Calculated properties

LAK on r2SCAN geometries predicts that an O atom (bonded to 3 In; to 3 In and 1 Zn without the defect; 2.25 Å from the defect) at an O vacancy (charge +2; the missing O was bonded to 2 In, 1 Ga and 1 Zn; nearest metals Ga at 2.1 Å, In at 2.4 Å, Zn at 2.6 Å, In at 2.8 Å and Zn at 3.2 Å) in am-InGaZnO4 (remark: such values missed their lab check; a learned potential made the glass; includes a lasting rearrangement of the glass) has a C_Q(¹⁷O) of 3.72 MHz.